First-principles data

According to HSE, La2CuTiO6 [P21/c] has a calculated band gap of 3.0 eV. At the r2SCAN+rVV10 level, Rh2O3 [Pbcn] (NSP calculation) shows a mean atomic volume of 10 Å3/atom. According to r2SCAN+rVV10, fluorite-type SnO2 has a ΔHf of -1.7 eV/atom. In experiments on SnO2 (P42/mnm), the formation enthalpy is -138.1 kcal/mol, or -1.996 eV/atom (291 K). According to r2SCAN+U+rVV10, the β-CuGaO2(110) surface (remark: may be polar) has a surface energy γ of 1.2 J/m².